Simulation summary

DFT-PBEsol run on C [Fd-3m], Cd on C's site, charge -2 (remark: from a small supercell, whose images affect the defect strongly) finished: Cd self-force constant (same in all directions) = 41.5 eV/Å²
DFT-PBEsol run on 4H-silicon carbide [No. 186], Cd incorporated on the Si sublattice, 4H polytype, hexagonal (h) Si site, charge -2 (remark: from a small supercell, whose images affect the defect strongly) finished: on-site force constant of Cd along the softest direction = 15.3 eV/Å², middle eigenvalue of the on-site force-constant matrix of Cd = 15.6 eV/Å², on-site force constant of Cd along the stiffest direction = 15.6 eV/Å²